First-principles data

| Compound | System | Theory | Minimum Sb-Cu distance between adsorbate Sb and surface Cu [Å] |
|---|---|---|---|
| Sb(NMe2)3 adsorbed on bare Cu(111) | coverage 1.14 per nm², intact | rev-vdW-DF2 | 2.60 |